DFT results

* Zn substituting for Sc at the Σ5 (210)[001] symmetric tilt grain boundary in L1_2-Al₃Sc, preferred segregation site, areal solute density 1/1.12 nm⁻²: r2SCAN meta-GGA r_min(Zn–Al) measured from the solute 2.58 angstrom, r_min(Zn–Sc) measured from the solute 2.82 angstrom, V_Voronoi of the Zn solute 17.0 Å3